{"formula": "SiH2Cl2* → SiH2Cl* + Cl* on the Si-terminated tetragonal WSi2(112) surface", "xc": "harmonic transition-state theory on rev-vdW-DF2", "remark": "this method missed its lab check on barriers", "log10 of the forward rate constant in s⁻¹ at 200 °C": 7.0, "log10 of the forward rate constant in s⁻¹ at 300 °C": 7.9, "log10 of the forward rate constant in s⁻¹ at 400 °C": 8.5, "log10 of the reverse reaction rate per site in s⁻¹ at unit coverages and 300 °C": -3.0, "log10 of the reactive sticking probability at 300 °C": -4.8}
{"formula": "clean Ru(0001)", "case": "reaction C4H7O* + H2 → butanal + H* at a full inhibitor layer of butanal (bound by butanal → C4H7O* + ½ H2; 3.8 per nm²), 1.57 nm² periodic slab, gas held at 10 Pa", "xc": "transition-state theory on rev-vdW-DF2//r2SCAN+rVV10", "remark": "r2SCAN+rVV10 missed its lab check on layers' densities and losses; includes a rearrangement of the surface; the adsorbed molecule has a nearly broken bond; the loss may only thin the layer; with estimated vibrations", "log10 of net reaction events per site per second at 150 °C, disregarding competing reactions": -0.6, "log10 of net reaction events per site per second at 250 °C, disregarding competing reactions": 1.1, "log10 of net reaction events per site per second at 350 °C, disregarding competing reactions": 2.2, "log10 of net reaction events per site per second at 450 °C, disregarding competing reactions": 2.9}
{"formula": "amorphous InGaZnO4 quenched at 3 K/ps", "case": "O atom (bonded to 3 In and 1 Zn; 3.53 Å from the defect) at an O vacancy holding two H (charge +2; as one H on metal and a hydroxyl; the missing O was bonded to 2 In and 1 Zn; nearest metals In at 2.1 Å, Zn at 2.1 Å, In at 2.2 Å, Ga at 2.9 Å and Zn at 3.4 Å)", "xc": "r²SCAN", "remark": "not checked against measurements; a learned potential made the glass; without the cell's charged background, about 0.2 eV higher per unit of positive charge; with the core hole its sign may differ", "initial-state O 1s core-level binding energy shift relative to the O average in the defect-free film [eV]": 0.20, "O 1s BE shift (initial state only, same atom, defective minus pristine) [eV]": 0.07}
{"formula": "LiNbO3-type lithium tantalate", "case": "Si substituting for O", "xc": "DD-RSH-CAM", "distance between Si and its nearest neighbor O in the 0 charge state [Å]": 1.73, "displacement of Si from the lattice site in charge state 0 [Å]": 0.82, "distance between Si and its nearest neighbor Li in the -2 charge state [Å]": 2.32, "displacement of Si from the lattice site in charge state -2 [Å]": 1.00}
{"formula": "2-atom Ni cluster on bare NiSi(010), in the setting Pnma, whose b is the shortest axis", "case": "minimum-energy geometry found, adsorbate–surface reaction allowed", "xc": "r2SCAN+rVV10", "remark": "this method missed its lab check; may include a change of the surface itself; it reacts with the surface, and a lower structure may well be missing; the thin slab distorts; the surface is metastable, as it has a lower form", "average adatom–adatom binding energy per atom of the cluster, isolated-adatom reference (positive = attractive) [eV]": -0.05, "formation energy per atom relative to the bulk metal [eV]": -0.50, "cohesive energy per atom of the adsorbed cluster, including its bonding to the surface, vs. free atoms (positive = bound) [eV]": 5.35}
{"formula": "SiH2F2* → SiHF2* + H* on the Si-terminated (10-11) surface of hexagonal MoSi2", "xc": "harmonic transition-state theory on RPBE//rev-vdW-DF2", "remark": "the surface itself rearranges; a pose with a barely broken bond is lower; the saddle is mainly another motion than the bond's breaking", "log10 of the reverse reaction rate per site in s⁻¹ at unit coverages and 300 °C": 7.1}
{"formula": "oxidative addition CuCl(g) + N2H4(g) → Cu(NH2)2Cl(g)", "xc": "ωB97X-D3(BJ)", "remark": "spin-contaminated", "singlet TS entropy relative to isolated reactants (T = 298 K, p = 1 bar) [J/(mol K)]": -148.9, "ZPE contribution to ΔH‡ relative to the separated reactants on the singlet surface [kJ mol⁻¹]": -5.7}
{"formula": "reaction SiH2(py)(g) + e⁻ → SiH2⁻(g) + C5H5N(g)", "case": "py: pyridine", "xc": "r2SCAN-D4//ωB97X-D3(BJ)", "remark": "not checked against measurements", "Eth (thermochemical, 0 K) [eV]": 0.16}
{"formula": "macedonite (lead titanate)", "case": "Y substituting for Pb", "xc": "DD-RSH-CAM", "remark": "this method missed its lab check on levels", "zero-phonon line for hole capture in charge state 0 [eV]": 2.88, "reorganisation energy λ for hole capture by a centre of charge 0 [eV]": 1.07, "mean energy of the phonons coupled to hole capture by a centre of charge 0 [meV]": 78, "lower limit of the Huang-Rhys parameter for hole capture at q = 0": 13.8, "ΔEb (classical, nonradiative hole capture, q = 0) [eV]": 0.76, "PL peak position for radiative hole capture by the 0 charge state [eV]": 1.81}
{"formula": "Ga2O3 with an amorphous structure", "case": "Ga atom (bonded to 4 O at 1.82 to 1.91 Å) (the higher in coupling of 2 such), no defects, quench #2", "xc": "r²SCAN", "remark": "such values missed their lab check; a learned potential made the glass", "nuclear quadrupole coupling constant C_Q of ⁷¹Ga [MHz]": 22.0, "EFG tensor asymmetry": 0.71}
{"formula": "amorphous oxide of In and Ga in the atomic ratio 1:5", "case": "O atom (bonded to 1 In and 2 Ga; 3.17 Å from the defect) at an O vacancy (charge 0; the missing O was bonded to 3 Ga; nearest metals Ga at 1.5 Å, Ga at 1.8 Å, Ga at 2.1 Å, Ga at 3.2 Å and Ga at 3.5 Å)", "xc": "HSE06 on r2SCAN geometries", "remark": "such values missed their lab check; a learned potential made the glass", "¹⁷O C_Q [MHz]": 5.37}
{"formula": "gaseous IrCp(CO)(NMe3)", "case": "name: carbonyl(cyclopentadienyl)(trimethylamine)iridium", "xc": "binary-encounter-Bethe (BEB) theory on Hartree-Fock orbitals with an ωB97M-V threshold", "remark": "not checked against measurements; Hartree-Fock's electronic state may differ from DFT's", "Maxwellian electron-impact ionization rate coefficient at Te = 2 eV [m³/s]": 2.2e-15, "Maxwellian electron-impact ionization rate coefficient at Te = 3 eV [m³/s]": 1.1e-14, "Maxwellian electron-impact ionization rate coefficient at Te = 5 eV [m³/s]": 5e-14, "Maxwellian electron-impact ionization rate coefficient at Te = 10 eV [m³/s]": 2.2e-13}
{"formula": "an O vacancy with added 2 F near the interface of amorphous SiO2 on amorphous InGaZnO4 (model 2)", "case": "3.2 Å into the amorphous InGaZnO4 from interface 1", "xc": "HISS", "remark": "one site in one model; shallow levels aren't counted; includes a wider rearrangement of the stack", "lowest-formation-energy charge state across the whole amorphous InGaZnO4 band gap [e]": 0.00}
{"formula": "rhombohedral PZT 50/50", "sg": "R3m, rhombohedral", "case": "Al substituting for Pb, at the 3a Wyckoff position, CN = 9 (O), d_avg = 2.77 Å, Δμi = 0 for all exchanged species, referenced to the pure elements", "xc": "rev-vdW-DF2 with HSE06 band edges", "remark": "not checked against measurements", "defect formation energy with EF halfway between the VBM and CBM [eV]": -1.96, "energetically most favorable charge state, Fermi level halfway between VBM and CBM [e]": 1}
{"formula": "clean Cu(111)", "case": "ordered monolayer of the thiol C18H38S (R-SH → RS* + ½ H2, R = octadecyl), areal density 4.55 nm⁻², 1-molecule supercell", "xc": "BEEF-vdW on rev-vdW-DF2 geometries", "remark": "this kind of calculation missed its lab check; without the metal adatoms that real thiolates bind; such changes were mostly too negative", "work function shift relative to the uncoated surface [eV]": -0.92}
{"formula": "the gas-phase dissociation Ru(PF3)2⁻ → Ru(PF3) + PF3⁻", "xc": "ωB97M-V//ωB97X-D3(BJ)", "remark": "not checked against measurements", "dissociation energy D_0 [eV]": 3.79}
{"formula": "K2Cu5Te5", "sg": "Cmcm", "case": "r2SCAN structure, axes a < b < c", "xc": "LAK + Boltzmann transport with a constant mean free path", "remark": "the same calculation in r2SCAN missed its lab check; without dispersion, so weakly bound layers or chains may lie too far apart; a component's sign depends on the scattering that is assumed; may not be converged; so anisotropic that a polycrystal's value can lie far from the mean; numerically unsure, as it hardly conducts in one direction", "initial slope dρ_H/dB of the ordinary Hall resistivity for B ∥ a at 295 K (negative if electron-like) [×10⁻¹⁰ m³/C]": -385, "ordinary RH (B ∥ b, B → 0, 295 K) [×10⁻¹⁰ m³/C]": 26.2, "ordinary weak-field Hall coefficient at 295 K with the field along the c axis (negative for electron-like carriers) [×10⁻¹⁰ m³/C]": 2.22, "direction-averaged ordinary low-field Hall coefficient RH at 295 K (negative for electrons) [×10⁻¹⁰ m³/C]": -119}
{"formula": "amorphous oxide with a metal composition of In:Ga:Zn = 1:3:6", "case": "O atom (bonded to 1 Ga and 3 Zn; 2.96 Å from the defect) at an O vacancy holding one H (charge -1; as H on metal; the missing O was bonded to 1 Ga and 3 Zn; nearest metals Ga at 1.8 Å, Zn at 1.9 Å, Zn at 2.2 Å, Zn at 2.6 Å and Zn at 3.3 Å)", "xc": "HSE06 on r2SCAN geometries", "remark": "such values missed their lab check; a learned potential made the glass; metals trap two of the electrons, and in HSE06 such forms are almost never as stable as charge +1", "¹⁷O C_Q [MHz]": 3.46}
{"formula": "amorphous oxide with a metal composition of In:Ga:Zn = 2:1:1", "case": "O atom (neighbours Ga at 1.96 Å (which has 5 O), In at 2.03 Å (5 O), In at 2.18 Å (5 O), In at 2.35 Å (6 O)), undefected host, quenched structure no. 1, broadening width 1 eV, energies corrected to reproduce the experimental peak in ZnO", "xc": "r2SCAN with half a core hole", "remark": "such values missed their lab check; a learned potential made the glass", "photon energy at which the O K-edge absorption cross section first reaches 0.25 Mb [eV]": 531.66, "spectral centroid Ec of the oxygen K-edge absorption in the range 528 to 548 eV [eV]": 538.78, "position of the 1st of 4 absorption peaks at the O K edge [eV]": 533.1, "E_peak (O K-edge XAS, 2nd of 4 peaks) [eV]": 536.8, "position of the 3rd of 4 oxygen K-edge X-ray absorption peaks [eV]": 538.8, "O K-edge NEXAFS peak position (4th of 4) [eV]": 542.9}
{"formula": "decomposition of chemisorbed or physisorbed CH3CNCH3 to surface-bound CH3NCCH2 and H on Al/Sc-terminated Al3Sc(111)", "xc": "r2SCAN+rVV10//rev-vdW-DF2", "remark": "not checked against measurements", "surface reaction energy ΔE, each adsorbate in its own cell [eV]": 0.03}
{"formula": "wurtzite zinc oxide", "sg": "P6_3mc, hexagonal", "case": "Sn substituting for Zn, q = +2, defect density 1×10²⁰ cm⁻³, without phonon-carrier scattering, orientational average", "xc": "r2SCAN + T-matrix and Boltzmann transport", "remark": "this method missed its lab check on dopants that give free carriers; the defect's scattering is probably a little low; the change in the bonds probably reaches beyond the atoms calculated", "lattice thermal conductivity κL at 200 K [W/mK]": 48.0, "lattice thermal conductivity κL at 400 K [W/mK]": 24.6, "lattice thermal conductivity κL at 600 K [W/mK]": 16.2}
{"formula": "β-silicon nitride", "sg": "P6_3/m, hexagonal", "case": "interstitial Rh, total magnetic moment 2 μB for q = +1 and 1 μB for q = 0", "xc": "DD-r2SCAN", "generalized coordinate change ΔQ, charge states +1/0 [amu^½ Å]": 3.70, "ΔR_max between charge states +1 and 0 [Å]": 0.34}
{"formula": "bare Ru(0001) versus methylated amorphous SiO2 (a model of SiOCH), with 2.8 Si-CH3 and 1.4 OH per nm²", "case": "initial uptake of bis(ethylcyclopentadienyl)ruthenium after the inhibitor hexafluoroacetylacetone (enol) (100 Pa; a layer with a one-molecule gap in each cell wherever it stays), precursor at 10 Pa", "xc": "transition-state theory on optB88-vdW//r2SCAN+rVV10 (no better than guessing on published processes)", "remark": "r2SCAN+rVV10 missed its lab check on sticking probabilities; first steps on ideal surfaces, not a film's selectivity; one patch of a glass that a learned potential made; the slab may have a lower form; this approach missed its lab check on selectivity; uptake on Ru(0001) may be too high; uptake on SiOCH may be too high", "log10(R_Ru(0001)/R_SiOCH) for uptake at 250 °C": 14.7, "log10(R_Ru(0001)/R_SiOCH) for uptake at 350 °C": 12.4}
{"formula": "bare AlN(10-10)", "case": "F atom (bonded to W, and to Al of the surface; one of 3 alike) of intact adsorbed WF6, coverage 1.08 per nm²", "xc": "r2SCAN on r2SCAN+rVV10 geometries", "remark": "partly dissociated, with a bond stretched by over 18%; at best metastable, as a reacted form is lower", "F Bader charge (ground state) [e]": -0.81, "range of initial-state F 1s core-level shifts among like atoms (max − min) [eV]": 0.19}